Computed values

r²SCAN run on La₅Si₄ in #92, (001) slab, outermost layer La, subsurface Si finished: work function = 2.59 eV
r²SCAN run on InAuYb in #189, isolated Ge impurity (remark: it replaces Au; with a chemical potential of -1.16 eV for the replaced atom) finished: heat of solution from its element = -0.82 eV
r²SCAN run on CuTi₃O in #63, (001) slab, outermost layer TiCu, subsurface Ti and, on the other side, outermost layer Ti, subsurface O finished: mean surface energy = 2.20 J/m², mean tensile surface stress averaged over directions = 2.9 N/m
r²SCAN run on KTlO2 in R-3m, (10-14) surface, ending in O over KTl, from the bulk band edges finished: ionization energy = 4.74 eV